Task: estimate the r2SCAN result for a Zn atom (bonded to 4 O and 1 H; to 5 O without the defect; 2.17 Å from the defect) at an O vacancy holding one H (charge +1; as H on metal; the missing O was bonded to 2 In and 2 Zn; nearest metals In at 2.2 Å, Zn at 2.3 Å, Zn at 3.2 Å, In at 3.3 Å and Ga at 3.5 Å) in a-InGaZnO4 at a low density of 5.24 g/cm³ (remark: not checked against measurements; a learned potential made the glass; includes a lasting rearrangement of the glass; without the cell's charged background, about 0.2 eV higher per unit of positive charge; with the core hole its sign may differ).
Answer: initial-state ΔBE(Zn 1s) vs. the Zn mean in the defect-free film 0.24 eV and Zn 1s binding energy shift in the initial-state approximation, relative to the same atom without the defect 0.19 eV